Computed values

LuScNb2Si2 [P4mm]
functional: HSE06
theoretical electronic band gap: 0.00 eV

FeCo$_5$ [P-62m, hexagonal]
functional: PBEsol
net spin moment: 1.70 μ_B/atom

LaPd$_2$GaGe(1 0 0) surface [P4/nmm, tetragonal], 8.6 Å thick
functional: rMS-RPBEl
remark: doubtful: it includes the strain energy of another functional's geometry
specific surface energy: 1.13 J/m^2

alpha-TeVO4 [P21/c], (001) surface, 18.1 Å film
functional: r2SCAN
specific surface energy: 0.52 J/m^2

yttrium selenide fluoride [P6$_3$/mmc, hexagonal]
functional: vdW-DF3-opt1
theoretical direct gap E$_g$,dir: 2.588 eV

TiTa2Nb2 [C2/m]
functional: PET-OMat-S (machine-learned potential)
minimum optical phonon frequency ω$_{min}$ at the Γ point (imaginary modes negative): 82.71 cm⁻¹

HfPdTe$_4$ [P-3m1, trigonal], Cl$_{\mathrm{Te}}$ defect (next to 3 Pd), 1/16 substitution
functional: rVV10
substitution energy E$_{sub}$: -0.57 eV

BaMoF6 [R-3], V substituting for Mo, 1 in 4
functional: r2SCAN
remark: doubtful: the run may have ended in a false, metastable or unconverged electronic or spin state
substitution energy E$_{sub}$: -2.83 eV

MgLa$_2$P$_2$ [P4/mbm, tetragonal]
functional: SevenNet-l3i5 (machine-learned potential)
minimum optical phonon frequency ω$_{min}$ at the Γ point (imaginary modes negative): 57.40 cm⁻¹

Y$_3$AgAl$_3$Ge$_2$ [P-62m, hexagonal]
functional: PBEsol
remark: without LO-TO splitting
highest optical phonon frequency at Γ: 294 cm⁻¹

Pb$_2$CdSeTe$_2$ [Imm2, orthorhombic]
functional: HISS+SOC
remark: doubtful: the gap is so narrow that the bands may be crossed or inverted
theoretical direct gap E$_g$,dir: 0.933 eV

W5Mo4 [I4/mmm]
functional: HSEsol
N(E) within ~0.2 eV of E$_F$: 0.370 states/eV per atom

Ca$_2$CuF$_8$(1 0 0) surface [C2/m, monoclinic], 8.9 Å thick
functional: PBEsol+D3(BJ)
net spin moment: 0.09 μ_B/atom

Hf$_2$SiAsTe$_2$ [P-4m2, tetragonal], nanosheet, layer count 2
functional: HSE06+D3(BJ)
theoretical electronic band gap: 0.00 eV

Pd$_7$Cu [Fm-3m, cubic], Co$_{\mathrm{Cu}}$ defect, 1/4 substitution
functional: PBEsol
remark: doubtful
N(E) within ~0.4 eV of E$_F$: 1.407 states/eV per atom
total magnetic moment per cell: 7.71 μ_B

ordered Cd$_{0.4}$Hg$_{0.4}$Zn$_{0.2}$S [F222, orthorhombic], Al$_{\mathrm{Hg}}$ defect, 1/6 substitution
functional: r²SCAN+D3(BJ)
substitution energy E$_{sub}$: -1.44 eV

Zr$_4$N$_3$ [R3m, rhombohedral], neutral V$_{\mathrm{N}}$ defect (site 1 of 3), Zr-rich limit, 28-atom supercell
functional: PBEsol
E$_f$: 0.14 eV

MgNiF5 [C2/c]
functional: GW (G₀W₀@r²SCAN)
remark: not the ground state; doubtful
theoretical max. energy gap near E$_F$: 3.513 eV

TaNbW$_2$C$_3$ [R3m, rhombohedral], neutral V$_{\mathrm{Ta}}$ defect, 28 atoms per supercell, pure elements as reference
functional: r²SCAN+SOC
remark: doubtful: it includes the strain energy of another functional's geometry
E$_f$: 2.54 eV

HfP$_2$O$_6$F$_2$ [P-3m1, trigonal]
functional: rVV10
Hill shear modulus: 30.61 GPa
E$_{VRH}$: 72.97 GPa
elastic tensor component C$_{11}$: 170.8 GPa
elastic tensor component C$_{12}$: 56.43 GPa
elastic tensor component C$_{13}$: 18.78 GPa

Y$_3$PtAu$_2$In$_3$ [P-62m, hexagonal]
functional: HSE06
remark: doubtful: it includes the strain energy of another functional's geometry
E$_{form}$: -0.98 eV per atom

monoclinic lead(II) selenate(0 0 1) surface, 7.0 Å thick
functional: rev-vdW-DF2
electron affinity χ: 4.26 eV

KGaPo$_2$(1 0 1) surface [I4/mcm, tetragonal], 11.0 Å thick
functional: PBEsol
specific surface energy: 0.29 J/m^2

BaMgBiH(1 0 0) surface [P4/nmm, tetragonal], 9.4 Å thick
functional: HSE06
theoretical electronic band gap: 1.55 eV

TaWSSe$_3$ [P3m1, trigonal], Bi$_{\mathrm{W}}$ defect (next to 6 Se), 1/6 substitution
functional: HSE06+D3(BJ)
N(E) within ~0.4 eV of E$_F$: 0.349 states/eV per atom

TaW$_6$, (10-10)-cut slab, ~10 Å slab cut parallel to {541} of the cubic parent structure, with Nb occupying the outermost W sites
functional: PBEsol
N(E) within ~0.2 eV of E$_F$: 0.735 states/eV per atom

NiAuZn$_3$ [P2$_1$/m, monoclinic]
functional: r2SCAN
minimum nearest-neighbour distance: 2.547 Å

RuNi4 [Immm], (001) surface, 12.4 Å film
functional: PBEsol
theoretical electronic band gap: 0.00 eV

MgPb$_2$I$_6$ [C2/m, monoclinic], nanosheet, layer count 1
functional: HSE06+D3
theoretical electronic band gap: 3.35 eV

Ag$_2$SnSb [P2$_1$/m, monoclinic], neutral Sn$_{\mathrm{Ag}}$ defect (site 1 of 2), 32 atoms per supercell, pure elements as reference
functional: OFR2
remark: doubtful: it includes the strain energy of another functional's geometry
E$_f$: 0.26 eV

NbW$_4$S$_5$Se$_5$ [Cm, monoclinic], nanosheet, layer count 2
functional: TM
remark: doubtful
workfunction: 5.54 eV

NdRu2Si2 [I4/mmm], La substituting for Nd, 1 in 5
functional: PBEsol
cell length a: 4.174 Å
unit-cell parameter c: 9.665 Å
average bond length at the dopant site (18 nearest neighbors): 3.252 Å
relative change in volume per atom: 0.853 %